Task: estimate the r2SCAN result for RhSe in P63/mmc.
Answer: net spin moment 0.00 Bohr magnetons per atom

Q: What does r2SCAN give for NdSmO3 in Cmc21?
A: The E_f is -3.65 eV/atom.